Calculated properties

| Formula | Symmetry | Method | Energy of the lowest opposite-spin conduction state above the conduction band minimum [eV] | Splitting between the lowest and next conduction bands at the conduction band minimum [eV] | Minimum splitting between the top two valence bands near the VBM [eV] | Hole effective mass in the lightest direction [m₀] | Maximum eigenvalue of the hole effective-mass tensor [m₀] | Absolute VBM offset between spin channels [eV] |
|---|---|---|---|---|---|---|---|---|
| MgBeSi2N4 | Pc | a calculation of effective masses (r²SCAN on HSE06's structure, without spin-orbit coupling) | 0.00 | 0.83 | 0.00 | 0.98 | 2.49 | 0.00 |